Calculated properties

1. AlP in F-43m, no. 216, sheared along [1-10] on (111), cell otherwise free to relax: r²SCAN shortest Al–P bond length at peak stress among bonds present in the unstrained crystal 2.34 Å, largest separation of initially neighbouring aluminum and phosphorus atoms at the highest stress reached 2.44 Å
2. alpha-quartz O2Si in P3221, no. 154, defect pair of an Al-for-Si substitution and a Sn-for-Si substitution, charge 0, spin 1/2, about C1 symmetry, nucleus: Si with 4 O at 1.60 to 1.62 Å, 4.62 Å from the atom with the most spin: HSE (remark: HSE06, which gave the structure, may spread the hole too far) Voronoi spin population of the atom 0.000 electrons
3. single Co adatom on Ru(0001) covered by one pseudomorphic Re layer: r²SCAN+rVV10 (remark: the added element's arrangement is assumed) nearest Re neighbor distance in the transition-state geometry of the most favorable hop 2.41 Å, adatom height at the transition state of the easiest hop, relative to the clean surface's outermost atom 1.96 Å, Bader charge at the saddle point of the lowest-barrier hop 0.17 e, magnitude of the adatom's Hirshfeld spin moment at the transition state of the lowest-barrier hop 2.09 μ_B
4. short-circuited RuO2(101)/wz-AlN(0001)/RuO2(101) heterostructure with each electrode terminated by its O plane, 8 cation planes thick, rutile RuO2 strained to fit the film, single domain, polarized from bottom to top, with one N vacancy in the outermost layer at the bottom interface, one per 50 Å², neutral cell: LDA on r²SCAN+rVV10 geometries (remark: not checked against measurements; an electrode reconstructed; the defect may be spread over several sites) uncorrected energy cost of creating a vacancy, taking N2 at 0 K as the reference state -1.05 eV
5. RuSi in Pm-3m, Os on Ru's site, rich limits set by the pure elements or spontaneous vacancies, ignoring other compounds: PBEsol on r²SCAN geometries (remark: not checked against measurements) dissolution energy of Os from bulk Os (Ru-rich) 0.11 eV, dissolution energy of Os from bulk Os (Si-rich) -0.81 eV
6. AlN (10-10) facet with one Al–NH2 bond per top Al and one N–H bond per top N, reaction N-AlMe(OiPr)* + NH2 → N-Al(OiPr)(CH2)* + NH3 (hydrogen abstraction by a radical; following N-H* + AlMe2(OiPr) → N-AlMe(OiPr)* + CH4; the grafted Al is bonded to one N and one NH2 of the surface), 0.93 nm² surface cell: HSE06-D3(BJ)//r²SCAN+rVV10 (remark: not checked against measurements) ΔE‡ relative to the adsorbed reactants 0.39 eV
7. HfZrO4 in P21, interstitial Pd, an ordered alloy: HSE (remark: a lower state may be missing; this method missed its lab check on levels) ZPL (h⁺ capture at q = 0) 2.94 eV, Franck–Condon shift for hole capture at charge 0 1.65 eV, mean phonon energy of the q → q + 1 hole-capture transition with q = 0 42 meV, classical energy barrier for hole capture by multiphonon emission at charge 0 0.25 eV, PL peak position for radiative hole capture by the 0 charge state 1.29 eV, full width at half maximum of the emission band at 300 K for hole capture at charge 0 0.75 eV
8. clean Rh(111), ordered monolayer of the thiol C12H23F3S (R-SH → RS* + ½ H2, R = 12,12,12-trifluorododecyl), 4.6 molecules/nm², 2 per cell: rev-vdW-DF2 number of gauche dihedrals in the tail chains 0 per cell, average number of bonds to the surface 2.5 per molecule, average distance from the adsorbate's S to the surface Rh atoms it is bonded to 2.40 Å
9. one added water molecule (whole or as two hydroxyls) in amorphous In-Ga-Zn oxide (In:Ga:Zn = 1:4:1), at a site beside a void where it rests at charge 0 as two hydroxyls, with O bonded to Zn at 2.01 Å, Zn at 2.08 Å, In at 2.17 Å, and O bonded to Ga at 1.98 Å, Ga at 1.98 Å: HSE (remark: a learned potential made the glass; not checked against measurements, and a related check on crystals missed; one site in one model) dissociation energy ΔE_diss (intact molecule → two hydroxyls) -0.12 eV
10. Ge, Sn-vacancy complex, energetically preferred configuration in each charge state: DD-r²SCAN P_min (q = -2, EF at VBM), lowest principal value of the elastic dipole tensor Pij (P > 0 for expansion) -21.1 eV, middle principal elastic dipole moment at charge -2, Fermi level at VBM (sign convention: positive expands the crystal) 0.8 eV, most positive principal value of the elastic dipole tensor for charge state -2, Fermi level pinned at the VBM (positive for an expansive defect) 0.8 eV
11. (001) SnF4 surface, reaction Sn(HCOO)4* → Sn vacancy + Sn(HCOO)4(g) at a top Sn atom (originally bonded to 6 F), surface unit cell of 1.65 nm²: ωB97M-V//r²SCAN+rVV10 (remark: not checked against measurements; a state may be metastable) etch product desorption energy 3.99 eV
12. bare β-Si3N4 (0001) surface, N atom (bonded to 2 C and Ta) of intact adsorbed Ta(NtBu)(NEt2)3, areal coverage of 0.67 per square nanometer: PBEsol ΔSCF on r²SCAN+rVV10 geometries (remark: not checked against measurements; the surface is metastable, as it has a lower form) N 1s binding energy shift with respect to N bonded to 2 C and Ta in gas-phase TBTDET 1.37 eV